Computed values

compound	space group	case	method	remark	result
cubic tungsten mononitride (WN)	Pm3̄m	Ir_W, rich limits set by the pure elements or spontaneous vacancies, ignoring other compounds	DFT-r2SCAN	not checked against measurements	heat of solution of bulk iridium at the W-rich limit 2.11 eV; heat of solution of bulk iridium at the N-rich limit 1.15 eV
hexagonal niobium disilicide (NbSi₂)	P6₂22	Oᵢ, most stable site, O next to 2 Si, O taken from O2 gas	DFT-r2SCAN	not checked against measurements	dissolution energy neglecting zero-point vibrations -0.40 eV; E_sol (with ZPE) -0.37 eV